First-principles data

Compound, Case, Functional, Remark, one-third of the trace of the ¹⁷O hyperfine tensor [MHz], ¹⁷O hyperfine tensor eigenvalue closest to zero [MHz], Principal ¹⁷O hyperfine coupling constant of intermediate magnitude [MHz], Principal value of A(¹⁷O) with the largest magnitude [MHz]
amorphous InGaZnO4 of low density (5.24 g/cm³), "O atom (neighbours Ga at 1.82 Å (which has 3 O), Ga at 1.87 Å (4 O), Zn at 1.93 Å (4 O); 2.93 Å from the defect) at an O vacancy (charge +1; the missing O was bonded to 2 In and 1 Ga; nearest metals In at 2.4 Å, In at 2.5 Å, Ga at 3.1 Å, Ga at 3.1 Å and In at 3.5 Å)", HSE06 on r2SCAN geometries, not checked against measurements; a learned potential made the glass; this form is never the stable one in HSE06, -39.7, -28.7, -28.8, -61.5